{"compound": "clean rutile SnO2(110) surface", "system": "ligand transfer O* + TiF4 → O-TiF3* + F*, which hands F to a top Sn atom (originally bonded to 5 O), 1.29 nm² cell", "method": "r2SCAN+rVV10", "remark": "sensitive to the slab's thickness; the saddle may be that of another motion", "F-Sn separation at the saddle point (bond formed in the reaction) [Å]": 1.93, "Ti-O separation at the saddle point (bond formed in the reaction) [Å]": 1.83, "titanium-fluorine distance in the transition-state geometry, for the bond that breaks [Å]": 3.60, "lower bound on the magnitude of the transition-state imaginary frequency [1/cm]": 24}